First-principles data

With HSE06 with spin–orbit coupling, we obtain for holes in BaBiNbO6 in P-31c, #163 (remark: The holes are so heavy that they may hop rather than move in bands, which the calculation assumes) a Seebeck coefficient at 300 K (doping 1e+18 per cm³) of 792 μV/K, a Seebeck coefficient at 300 K (doping 1e+19 per cm³) of 594 μV/K, a Seebeck coefficient at 300 K (doping 1e+20 per cm³) of 397 μV/K and a Seebeck coefficient at 300 K (doping 1e+21 per cm³) of 209 μV/K.
Calculations on the (Sr(La)–Sr(La)) defect complex in rhombohedral LaAlO3 with hybrid DFT (HSE06) yield a binding energy (positive if they attract) (Sr_La(-1) + Sr_La(-1) → Sr_La–Sr_La(-2)) of -0.12 eV.
Calculations on Nd3MnGaS7 in P63, #173 with DFT (r2SCAN) yield a mean field temperature without 4f moments of 339 K, a Curie Weiss temperature without 4f moments of -349 K and a magnon bandwidth of 35 meV.
With r²SCAN+rVV10, we obtain for Cs2K3AuP2 in P63/mmc, #194 a quadrupole coupling size (Au) of 822 MHz and a highest NQR line (Au) of 411 MHz.
Calculations on a vanadium substitutional on Al in alpha-Al2O3 with r²SCAN with HSE06 band edges yield a zero phonon line (electron capture at charge +1) of 4.96 eV, a relaxation energy (electron capture at charge +1) of 1.21 eV, a mean phonon energy (electron capture at charge +1) of 95 meV, an emission peak if radiative (electron capture at charge +1) of 3.75 eV and an emission width at 300 K (electron capture at charge +1) of 0.82 eV.
Calculations on Mg8Pt2Sn in C2/m, #12 with DFT (r2SCAN) yield a field gradient Vzz (Pt) of -4.57 ×10²¹ V/m² and a field gradient's asymmetry (Pt) of 0.88.
Calculations on Li2PaIrO6 in R-3, #148 with DFT (r2SCAN) yield a field gradient Vzz (Ir) of 20.3 ×10²¹ V/m² and a field gradient's asymmetry (Ir) of 0.13.
With DFT (r2SCAN), we obtain for a neutral Va(Ca) center in Ca2AuN in Cmcm, #63 (site 4c at 0 0.28 0.25, Ca-rich) (remark: ends as Au on Ca's site beside a vacancy of Au) a formation energy of 3.34 eV.
Calculations on a Cl(O) center in SrZr6O2F22 in P63mc, #186 (site 2b at 1/3 2/3 0.35, in the growth that favours it most) with r²SCAN with HSE06 band edges (remark: The perfect crystal gains by a distortion that a defect or a carrier set off in another calculation, so it is probably unstable at 0 K, and these numbers are for the undistorted form) yield a formation energy with Fermi level in mid gap of -1.20 eV.
Calculations on La2ScAs2 in P4/mbm with DFT (r2SCAN) yield a spin wave stiffness of 469 meV Å² and an exchange stiffness of 0.93 pJ/m.
With r²SCAN with spin–orbit coupling, we obtain for YCrF6 in Fm-3m, #225 a magnetic anisotropy constant of -0.014 MJ/m³ and a magnetic anisotropy energy of -0.012 meV per magnetic atom.
With DFT (r2SCAN), we obtain for La3BCCl3 in P-1, #2 an energy above hull of 0.0 meV/atom, a cohesive energy of 5.42 eV/atom, a states at Fermi level of 0.19 per eV per atom, an unenhanced Sommerfeld coefficient of 3.60 mJ/(mol K²) and a density of 5.07 g/cm³.
With r²SCAN shifted to the HSE06 gap with spin–orbit coupling, we obtain for Fr2NiPo2 in Immm, #71 a direct absorption at 589 nm of 25 per μm and an efficiency of an ideal solar cell 0.5 μm thick by direct absorption of 20.2 %.
With r²SCAN+rVV10, we obtain for a Ca(110)/trigonal GeO2(10-10) junction (remark: this method failed a lab check: work of separation) a work of separation of 3.18 J/m².
With DFT (r2SCAN), we obtain for Sm2Be2GeO7 in P-421m (remark: signs depend on the cell's orientation) an ions' part of the Pockels coefficient (r63) of -0.02 pm/V and an ions' part of the Pockels coefficient (r41) of 0.05 pm/V.
With DFT (r2SCAN), we obtain for Ba2CaBiO6 in R-3 a spin wave stiffness of 828 meV Å² and an exchange stiffness of 2.1 pJ/m.
Calculations on n-type carriers in C2H10Ce2F10N2 in C2/c, #15 with r²SCAN with spin–orbit coupling (remark: The electrons are so heavy that they may hop rather than move in bands, which the calculation assumes) yield a highest power factor over relaxation time (300 K) of 1.3 ×10¹⁰ W/(m K² s), a highest power factor over relaxation time (600 K) of 0.98 ×10¹⁰ W/(m K² s) and a highest power factor over relaxation time (900 K) of 0.78 ×10¹⁰ W/(m K² s).
Calculations on MnInCrS4 in Imma, #74 with r²SCAN with spin–orbit coupling yield an orbital moments (spins along a, Mn) of 0.005 μB, an orbital moments (spins along a, Cr) of -0.018 μB, an orbital moments (spins along b, Mn) of 0.005 μB and an orbital moments (spins along b, Cr) of -0.018 μB.
With r²SCAN with HSE06 band edges, we obtain for CuTe on an AlGaAs2(001) substrate (remark: this method failed its lab check) an electron barrier of 0.77 eV and a hole barrier of 0.97 eV.
With DFT (r2SCAN), we obtain for Ce2GdPt3Pb3 in Amm2, #38 a field gradient Vzz (Gd) of 4.45 ×10²¹ V/m², a field gradient's asymmetry (Gd) of 0.51, a quadrupole coupling size (Gd) of 137 MHz and a highest NQR line (Gd) of 71.2 MHz.
With GW (G0W0@r²SCAN), we obtain for LaCuO2 in P63/mmc, #194 a computed band gap of 4.21 eV.
With r²SCAN with HSE06 band edges, we obtain for Sn on Mg's site in MgSnN2 in I-42d (in equilibrium with the phases into which the crystal would decompose) (remark: further charges may be stable) a formation energy with Fermi level at valence band top (charge +1) of -0.60 eV.
With r²SCAN with spin–orbit coupling, we obtain for InVF3 in C2/m, #12 an orbital moments (spins along [0.37 0 1], V) of -0.025 μB.
Calculations on n-type carriers in 6H-CdI2 in P3m1, #156 with r²SCAN with spin–orbit coupling yield a highest power factor over relaxation time (300 K) of 9.4 ×10¹⁰ W/(m K² s), a highest power factor over relaxation time (600 K) of 26 ×10¹⁰ W/(m K² s) and a highest power factor over relaxation time (900 K) of 46 ×10¹⁰ W/(m K² s).